Calculated properties

InGa3Al4As8 (Pm), neutral As vacancy (site 6 of 8), 64-atom cell by HSE06 -> calculated largest gap near EF 0.691 eV, calculated energy gap between occupied and unoccupied states 0.000 eV, cell spin magnetic moment 1 μ_B, maximum local spin moment 0.114 μ_B
ZnSe (R3m), (11-20) surface, 9.9 Å film by r2SCAN -> EA 3.56 eV [observed: ZnSe (F-43m): electron affinity 4.09 eV (approximate value)]